| Formula | Space group | Case | Method | Remark | Result |
|---|---|---|---|---|---|
| tetragonal Ag$_2$HgSnS$_4$ | I$\bar{4}$2m, No. 121 | - | MS0 | - | formation energy -0.2 eV atom⁻¹ |
| CrIn4 | Im-3m | - | AM05 | - | volume 23 Å^3/atom |
| cubic BaSrAgBi | F$\bar{4}$3m, No. 216 | - | SCAN | doubtful: it includes the strain energy of another functional's geometry | formation energy -0.7 eV atom⁻¹ |
| tetragonal LiZn$_2$GaAl | I$\bar{4}$m2, No. 119 | - | r²SCAN | - | DOS near E$_F$ (about ±0.2 eV) 0.363 states/eV per atom |
| ScSi2 | Cmcm | - | GGA-PBEsol | without LO-TO splitting | highest optical phonon frequency at Γ 434 1/cm |
| orthorhombic NaTl$_3$Br$_4$ | Cmmm, No. 65 | uniaxial strain ∥ [010]: +3%, transverse dimensions constant | HSE | - | calculated lowest direct band-gap energy E$_{dir}$ 2.875 eV |
| Pb5S4Se | C2/m | on the lattice of Ca5S4Se | PET-OMat-S (machine-learned potential) | without LO-TO splitting | highest optical phonon frequency at Γ 248 1/cm |
| monoclinic InAl$_2$AsPSb | C2, No. 5 | - | HSE | - | volume 26 Å^3/atom |